First-principles data

double perovskite La₂MnTiO₆ was studied in HSE06, where its highest vibration at Γ, without the longitudinal shift, in HSE06 equals 692 cm⁻¹, its strength of the strongest infrared line in HSE06 equals 1268 km/mol per formula unit, its strength per volume of all the infrared lines in HSE06 equals 93.05 km/mol per Å³ and its share of the strongest infrared line in the strength of all, in HSE06 equals 11 %.

MgTi₄N₅ in Immm was studied in r2SCAN, from the Fermi surface, where its mean plasma frequency equals 4.99 eV.

ordered In₁.₅Ga₀.₅O₃ in R3̄ was studied in r2SCAN+rVV10, where its density-of-states mass of the electrons equals 0.21 mₑ, its density-of-states mass of the holes equals 12.39 mₑ, its electrons' least distance to the next band, among the states near their edge equals 3.96 eV, its electron mass in the lightest direction equals 0.21 mₑ, its electron mass in the heaviest direction equals 0.23 mₑ and its distance from the electrons' edge to the other spin's equals 0.00 eV.

Within r2SCAN+U, BaAg₂MnV₂O₈(011̄2) surface in P3̄ is found to have an ionization potential of 5.8 eV.

Within r2SCAN, K₂BeO₂ in P2₁/c is found to have a density-of-states mass of the electrons of 0.48 mₑ, a density-of-states mass of the holes of 21.65 mₑ, an electrons' least distance to the next band, among the states near their edge of 2.04 eV, an electron mass in the lightest direction of 0.45 mₑ, an electron mass in the heaviest direction of 0.53 mₑ and a distance from the electrons' edge to the other spin's of 0.00 eV.

Within isotropic Eliashberg theory in r2SCAN, Zr₈C₂N₃ in C2/m is found to have a superconducting temperature by isotropic Eliashberg theory of 1.4 K.

Sb₃Te₂ in R3̄m was studied in r2SCAN+rVV10, where its redness a* less yellowness b* equals 1.7.

Y₃RhO₆ in R3̄ was studied in r2SCAN, where its bulk modulus equals 153 GPa.

Within r2SCAN, Sc4Co4Ge7 in I4/mmm is found to have a net moment of 0.0 μB per atom.

Fe₈Al₃ in R3̄m was studied in PBEsol, where its phonon-limited resistivity at 300 K along the best direction equals 25.97 μΩ cm, its mean spin polarisation of a current that phonons alone scatter equals 58 %, its size of the mean spin polarisation of a current that phonons alone scatter equals 58 % and its largest spin polarisation along any direction of a current that phonons alone scatter equals 65 %.

Y₂Ni₂Se in R3̄m was studied in r2SCAN, where its density equals 6.13 g/cm³, its energy above competing phases equals -9 meV/atom, its cohesive energy equals 5.08 eV/atom and its states at Fermi level equals 0.57 per eV per atom.

Within TASK, Mg3ZnSe4 in I-42m is found to have a calculated excess of the least direct gap over the band gap in TASK of 0.00 eV.

Within r2SCAN, Ba2CuGeSi2 in Fmmm is found to have a bulk modulus of 56 GPa.

Within r2SCAN+rVV10, AgAlSeS(111̄) surface in Cc is found to have a surface energy of 0.6 J/m².

Within r2SCAN+rVV10, Ba₂ThS₆ in P4₂/nmc is found to have a shear modulus of 12 GPa and a Young's modulus of 34 GPa.

YMgIn in P63/mmc was studied in r2SCAN, where its shear modulus equals 32 GPa and its Young's modulus equals 81 GPa.

AuCrTe₄ in P2/m was studied in r2SCAN+rVV10, where its largest atomic moment equals 3.13 μB, its magnetisation equals 0.00 T, its size of the spin polarisation at Fermi level equals 0.00 % and its lead of parallel spins over the best other order equals -53 meV per magnetic atom.

Within r2SCAN+rVV10, Y3TaO7 in C2221 is found to have a density of 6.42 g/cm³, an energy above competing phases of -14 meV/atom and a cohesive energy of 7.53 eV/atom.

Within r2SCAN+rVV10, Cd₃Te₂Se in Cc is found to have a shear modulus of 14 GPa and a Young's modulus of 38 GPa.

Sr3Bi2O in Cmcm was studied in r2SCAN+rVV10, with independent particles, where its film's extinction coefficient k at 193 nm equals 1.59 and its film's refractive index n at 193 nm equals 1.17.

Ba₂Co(SO₃)₃ in P1̄ was studied in r2SCAN+U (remark: without scattering by spins), where its lattice thermal conductivity along a at 300 K by the Boltzmann equation in r2SCAN+U equals 1.19 W/(m K), its lattice thermal conductivity along b at 300 K by the Boltzmann equation in r2SCAN+U equals 0.86 W/(m K), its lattice thermal conductivity along c at 300 K by the Boltzmann equation in r2SCAN+U equals 1.10 W/(m K), its lattice thermal conductivity in its best direction at 300 K by the Boltzmann equation in r2SCAN+U equals 1.29 W/(m K) and its mean lattice thermal conductivity with one isotope of each element at 300 K by the Boltzmann equation in r2SCAN+U equals 1.07 W/(m K).

Within G₀W₀@r2SCAN, Li₄SrPt in Pmma is found to have a lifetime of electrons at 2 eV by G0W0 of 2.84 fs, an inelastic mean free path of electrons at 2 eV by G0W0 of 1.2 nm, an inelastic mean free path of electrons at 5 eV by G0W0 of 0.3 nm, a lifetime of holes at 2 eV by G0W0 of 6.3 fs and an inelastic mean free path of holes at 2 eV by G0W0 of 1.3 nm.

Within r2SCAN, Sc₅SiS₄(310) surface in I4/m is found to have a surface energy of 0.7 J/m².

ordered In₀.₅Al₀.₅N in I4̄2d was studied in r2SCAN, where its net moment equals 0.0 μB per atom.